Calculated properties

hybrid DFT (HSE06) gives Ca1 O12 Sr3 Ti4 (P4/mmm, no. 123) a cell volume per atom of 11.7 Å³/atom.

RPBE predicts that the (102) surface of stannite Cu$_{2}$HgSnSe$_{4}$ (remark: on (102), O next to Sn, H to Se) has an E$_{a}$(H$_{2}$O(g) dissociative adsorption, RPBE) of 0.28 eV, a ΔE‡(H$_{2}$O* dissociation, RPBE) of 0.67 eV, an E$_{TS}$ for H$_{2}$O dissociation in RPBE of 0.282 eV and a dissociative chemisorption energy of H$_{2}$O with fragments on neighbouring sites at the RPBE level of 0.14 eV.

RPBE predicts that the (001) surface of TlCu2S2 (I4/mmm) has a DFT-RPBE adsorption energy E$_{ad}$ of molecularly adsorbed O$_{2}$ of -0.10 eV.

DFT (r2SCAN) gives the (02-21) surface of Ni2In3 (P-3m1) (no spin) an electron work function of 4.28 eV.

r2SCAN, against HSE06's band edges gives $\mathrm{Co_{Al}}$ in Al3 As4 In1 (P$\bar{4}$3m, no. 215) a donor depth below E$_{c}$ of 1.95 eV, an acceptor level above the VBM of 0.54 eV, a trap depth of the deepest defect level, relative to the nearest band edge of 0.54 eV, a photon energy ħω_max at the maximum of the defect emission band of 1.43 eV and a classical capture barrier of 2.39 eV.

the RPA on formation and cohesion (on r2SCAN's orbitals) predicts that orthorhombic MgSiN2 (Pna21) has a compound formation energy from RPA total energies of -1.32 eV per atom and a RPA cohesive energy of 5.16 eV per atom.

DFT (r2SCAN) predicts that the (11-23) surface of ZrOs2 (P63/mmc) has a γ$_{surf}$ of 2.90 J/m2.

DFT (r2SCAN) predicts that the (111) surface of Nb5 Si3 (I4/mcm, no. 140) has an electron work function of 4.19 eV.